Calculated properties

ScCuOTe (Pmm2, No. 25), +1% biaxial strain in the (001) plane
functional: SevenNet-l3i5 (machine-learned potential)
remark: without LO-TO splitting
top zone-centre optical mode: 328 cm-1

Sc3AlN4 (P-43m, No. 215), +1.5% uniaxial strain along [110]
functional: r2SCAN
remark: without LO-TO splitting
top zone-centre optical mode: 638 cm-1